Simulation summary

Calculations on the initial uptake of HfI4 after the inhibitor acetic acid (100 Pa; a full layer wherever it stays) on pair of bare Cu(111) and, as its reference, amorphous SiO₂ with 4.1 OH/nm² (precursor supplied at 10 Pa) with transition-state theory on rev-vdW-DF2//r2SCAN+rVV10 (no better than guessing on published processes) (remark: this method missed its lab check on sticking probabilities; first steps on ideal surfaces, not a film's selectivity; one patch of a glass that a learned potential made; the limits are for a further step that takes 1 s or no time; the reference surface relaxed to a lower form; the slab has a lower form; this approach missed its lab check on selectivity; uptake on Cu(111) is rough; uptake on SiO2 may be too high) yield a lower limit of log10 of the uptake rate on Cu(111) over that on SiO2 (150 °C) of -11.1 and a upper limit of log10 of the uptake rate on Cu(111) over that on SiO2 (150 °C) of -4.5.